Calculated properties

With r²SCAN, we obtain for Y$_2$ScHfP$_4$ (space group P2/m, monoclinic) a colour CIELAB (L*) of 67, a colour CIELAB (a*) of -3, a colour CIELAB (b*) of -3 and a colour CIELAB (C*) of 4.